Calculated properties

[r2SCAN+rVV10] Rb2SrCl4 [Pbam]: size of the Sr NMR quadrupolar coupling C_Q = 32.9 MHz, highest-frequency Sr NQR line = 5.28 MHz
[r²SCAN] Mg2CoIn [Cmcm]: size of the Co NMR quadrupolar coupling C_Q = 28.6 MHz, highest-frequency Co NQR line = 5.98 MHz, V_zz(In) = 20.3 ×10²¹ V/m², asymmetry parameter of the electric field gradient at In = 0.36, size of the In NMR quadrupolar coupling C_Q = 379 MHz, highest-frequency In NQR line = 62.5 MHz